DFT results

Formula; Space group; Case; Method; Remark; Isotropic component of the ⁹¹Zr hyperfine tensor [MHz]
monoclinic ZrO2; P21/c; Ti on Zr's site next to interstitial O, charge -1, spin 1/2, about C1 symmetry, nucleus: Zr with 7 O at 2.06 to 2.28 Å, 3.2 Å from the atom with the most spin; DD-PBE0 on HSE06 geometries; "this charge is never the stable one; the isotropic part is numerically unsure by about 3 MHz; the isotropic part lacks core polarization"; 6.13
ZrHfO4; #7; Al substituting for Zr next to F substituting for O (AlZr–FO), polar orthorhombic phase, Hf and Zr in alternate (001) planes, charge +1, spin 1/2, on the O site with 2 Hf and 1 Zr at a mean 2.11 Å, about C1 symmetry, nucleus: Zr with 7 O at 2.08 to 2.26 Å, 3.6 Å from the atom with the most spin; DFT-HSE06; "a lower, rearranged state exists; the isotropic part is numerically unsure by about 3 MHz; the isotropic part lacks core polarization"; 5.06